| formula | symmetry | system | theory | remark | result |
|---|---|---|---|---|---|
| bare NiAl(110) | - | ordered monolayer of the phosphonic acid C12H24F3O3P (R-PO(OH)2 → RPO3H* + ½ H2, R = 12,12,12-trifluorododecyl), 2.89 molecules per nm², 1 per cell | optB88-vdW on rev-vdW-DF2 geometries | not checked against measurements; noisy by about 0.05 eV | Φ_bare 4.90 eV |
| amorphous gallium zinc oxide with an atomic Ga:Zn ratio of 1:2 | - | O atom (bonded to 1 Ga and 3 Zn; 3.05 Å from the defect) at an O vacancy holding one H (charge -1; as H on metal; the missing O was bonded to 1 Ga and 3 Zn; nearest metals Ga at 1.8 Å, Zn at 2.1 Å, Zn at 2.2 Å, Zn at 2.8 Å and Zn at 3.2 Å) | r2SCAN | such values missed their lab check; a learned potential made the glass; metals trap two of the electrons, and in HSE06 such forms are almost never as stable as charge +1 | C_Q(¹⁷O) -3.07 MHz; asymmetry ηQ of the quadrupole coupling tensor 0.42 |
| Ca/Nb co-doped rocksalt GaN with 25% Ca and 12.5% Nb on the cation sites | - | fully relaxed Ga30Ca12Nb6N48 supercell, one special quasi-random structure | HSE06 on r2SCAN+rVV10 geometries | not checked against measurements | valence band edge relative to the wurtzite VBM, with levels aligned at the anions -0.34 eV; conduction-band offset relative to the wurtzite phase, aligned at the anions 0.06 eV |
| Mo–O bond cleavage in MoO2(OH)-OMoO2OH (a cluster model of MoO3) by HF together with H3O⁺ in aqueous solution | - | 3 additional explicit water molecules, 1 M preassociated etchant, incoming ligand binds to the metal first | ωB97M-V/SMD//B3LYP-D4 | this method missed its lab check; no saddle was found, so a constrained structure stands in for it; includes the metal's uptake of water; the metal may hold too few waters; forms with a further bridge, which can be much lower, were left out | electronic energy of the third transition state (Mo–O bond breaking) with respect to the separated reactants -74.5 kJ mol⁻¹ |
| the aqueous oxidation of the Ge-Sn bond of Ge(OH)3-SnH3 (a cluster model of GeSn) by peracetic acid | - | 3 further explicit waters, etchant at 1 mol/L, multistep oxidation | r2SCAN-D4/SMD//B3LYP-D4 | this method missed its lab check; a structure keeps a stray imaginary mode | G(TS1) − G(separated reactants) for Ge–O formation at 25 °C 69.1 kJ mol⁻¹ |
| W | Im-3m | ordered alloy with Sn on 1 of 16 W sites, neutral W15Sn cell of symmetry Pm-3m, in tension along [100], other stresses relaxed | RPBE | - | true tensile stress at 15% strain 20.7 GPa; true tensile stress at 17.5% strain 20.4 GPa; true tensile stress at 20% strain 17.1 GPa |
| Ru | P6_3/mmc, #194 | periodically ordered alloy containing 1 P_Ru per 16 Ru lattice sites, neutral Ru15P cell of symmetry Pm, in tension along [0001], other stresses relaxed | r2SCAN | run without spin, though a magnetic state lies lower at the highest stress; the cell distorts with no load, and only one orientation of that was followed | deformation energy ΔE at 1% strain in tension 1.8 meV per atom; deformation energy ΔE at 2.5% strain in tension 10.8 meV per atom; deformation energy ΔE at 5% strain in tension 41.6 meV per atom; deformation energy ΔE at 7.5% strain in tension 89.0 meV per atom; deformation energy ΔE at 8.8% strain in tension 117.5 meV per atom; deformation energy ΔE at 10% strain in tension 148.2 meV per atom |
| wurtzite AlN(0001) thin-film capacitor with its top and bottom Pt(111) electrodes shorted together | - | 8 cation planes thick, fcc Pt strained to fit the film, abrupt single-domain model, with 1 N added for each outermost cation at its top interface, polarized away from the top interface | r2SCAN+rVV10 | not checked against measurements; an electrode reconstructed; an electrode reconstructed in the reference capacitor | Φn(top interface) − Φn(stoichiometric top interface) 0.56 eV |
| gas-phase oxidative addition Ir(C2H4)Cp + CH4 → IrH(C2H4)(CH3)Cp | - | - | transition-state theory with Eckart tunneling on PBE0-D3(BJ)//ωB97X-D3(BJ) | the same calculation in ωB97M-V missed its lab check on rates; overstated, as the saddle lies below the reactants; may be far slower at low pressure | log10(k∞/cm³ molecule⁻¹ s⁻¹) at 100 °C -9.6; log10(k∞/cm³ molecule⁻¹ s⁻¹) at 200 °C -10.1; log10(k∞/cm³ molecule⁻¹ s⁻¹) at 300 °C -10.6; log10(k∞/cm³ molecule⁻¹ s⁻¹) at 400 °C -10.9 |
| the reaction RhCl(PF3)2* + Al* → Rh(PF3)2* + AlCl* on Rh(211) precovered with 5.6 Al per nm² | - | 1.78 nm² cell | RPBE//rev-vdW-DF2 | the clean surface was searched harder than the layer; the clean surface's cell may differ in width; the clean surface's value is doubtful | ETS(covered) − ETS(clean), both relative to the gas phase -0.01 eV |
| aqueous conversion of [Mn(C2H5NO2)(OH)(H2O)4]²⁺ (octahedral, quintet, ligand bound by 1 carboxyl O, protonated at amine N) to [Mn(C2H5NO2)(OH)(H2O)3]²⁺ (octahedral, quintet, ligand bound by 2 carboxyl O, protonated at amine N) | - | balanced by liquid water; ligand, in any protonation state: glycinate | r2SCAN-D4/SMD//B3LYP-D4 with no outer waters | not checked against measurements | standard-state Gibbs free energy change (25 °C) 21.8 kJ mol⁻¹ |
| monoclinic HfO2 | - | complex formed by an aluminum atom occupying a hafnium lattice site and a lanthanum atom occupying a hafnium lattice site, charge -1, spin 1/2, about C1 symmetry, nucleus: O with 1 O at 2.11 Å and 3 Hf at 2.12 to 2.15 Å, 2.11 Å from the atom with the most spin | PBEsol on HSE06 geometries | this charge is never the stable one | ¹⁷O A_iso -52.6 MHz; axial component of the ¹⁷O hyperfine tensor, (A∥ − A_iso)/2 -70.3 MHz; CQ(¹⁷O) -5.61 MHz; integrated spin magnetization in the atom's Voronoi volume 0.439 electrons |